When HgZn7SeTe7 in Pm (-1% uniaxial strain along [001]) is calculated with r2SCAN, the d_max from Te to its first coordination shell is 2.779 Å and the average transverse strain is 0.231 %.
When orthorhombic ZnHgSTe in Pmm2 is calculated with PBE, the d_max from Te to its first coordination shell is 2.825 Å.
We ran PBEsol on orthorhombic SnGeSeTe in Pmm2 and found that its d_max from Te to its first coordination shell is 3.104 Å.
We ran rev-vdW-DF2 on monoclinic WSTe in Pm (+2% biaxial strain in the (001) plane) and found that its d_max from Te to its first coordination shell is 2.752 Å and its lattice strain perpendicular to the (001) planes is -0.989 %.